At the HSE06 on r2SCAN geometries level, an O atom (neighbours Ga at 1.81 Å (which has 3 O), Ga at 1.94 Å (5 O), In at 2.11 Å (5 O); 4.58 Å from the defect) at an O vacancy holding one H (charge 0; as H on metal; the missing O was bonded to 1 In and 2 Zn; nearest metals Zn at 1.9 Å, In at 2.4 Å, Zn at 2.9 Å, Ga at 3.1 Å and Ga at 3.4 Å) in low-density non-crystalline InGaZnO4 (mass density 5.24 g/cm³) (remark: a learned potential made the glass; the structure isn't a minimum in HSE06; this form is never the stable one in HSE06) shows a Ns↑ − Ns↓ in the atom's PAW sphere of 0.004 electrons and an atomic p spin population (PAW sphere) of 0.053 electrons.